Simulation summary

| Compound | Symmetry | Case | experiment | Method | Remark | CBM effective mass [m0] |
|---|---|---|---|---|---|---|
| γ-CuI | F-43m | - | electron mass = 0.3 m_e (from emission band temperature shift, exciton-electron collision emission) | DFT (PBEsol) | - | 0.14 |
| ordered CuCl0.5Br0.5 | P3m1 | - | - | GFN1-xTB (tight binding) | - | 0.37 |
| ordered PbS0.4Se0.2Te0.4 | I4mm | - | - | DFT (PBE) | - | 1.46 |
| ordered AlP0.5Sb0.5 | R3m | at 2 GPa | - | r2SCAN meta-GGA | - | 0.34 |
| Cs2 Hf1 S3 | P2_1/m | - | - | GLLB-SC | - | 0.83 |
| O8 Si3 Ti1 | C2/m | - | - | LAK | doubtful | 2.73 |
| Mn2HfSnO6 | R3 | - | - | LDA+U | - | 0.35 |
| cubic pyrochlore Pb2Ta2O7 | - | at 3 GPa | - | AM05 | - | 0.98 |
| Au2 S4 Sr1 | I4_1/a | - | - | DFT-LDA | - | 0.98 |
| Al3 B1 N4 | P-43m | +2.4% biaxial strain in the (001) plane | - | r2SCAN meta-GGA | - | 0.48 |
| Be1 Cd2 S2 Se1 | P3m1 | - | - | mBJ | - | 0.25 |
| B2 Ga2 N3 P1 | Pmm2 | at 2 GPa | - | DFT-LDA | - | 0.39 |
| Hf1 O6 Sc2 Sr1 | Imm2 | at 8 GPa | - | DFT (PBEsol) | - | 1.30 |
| stannite-type Cu2ZnGeS4 | - | - | - | DFT (PBEsol) | - | 0.10 |
| N1 Nb1 O1 | I4_1md | at 8 GPa | - | RPBE | - | 0.36 |
| C6 Si5 Sn1 | C2 | at 15 GPa | - | DFT (PBEsol) | - | 0.29 |